Calculated properties

crystal & symmetry & theory & volume [Å³ per atom] \\
\hline
LaScPt$_2$ & Amm2 & r²SCAN & 22 \\